Task: estimate the LAK result for a neutral tantalum-site vacancy in orthorhombic TaTi<sub>3</sub>Si<sub>4</sub> (space group Pmmm) (32-atom cell, from the pure elements) (remark: doubtful: it includes the strain energy of another functional's geometry).
Answer: defect formation energy 0.9 eV

Task: estimate the DFT-PBE result for the (11-20) facet of hexagonal Na<sub>3</sub>Cl<sub>2</sub>Br (space group P-6m2) (6.0 Å film).
Answer: electron affinity 2.2 eV

Task: estimate the PET-OMAD-S+D3(BJ) (machine-learned potential) result for monoclinic ordered Sb<sub>2</sub>S<sub>1.5</sub>Te<sub>1.5</sub> (space group Cm).
Answer: volume 26 Å³/atom

Q: What does rev-vdW-DF2 give for a sheet of trigonal Zn<sub>3</sub>SiSe (space group P3m1) (1 layer)?
A: The cleavage energy is 0.4 J/m2.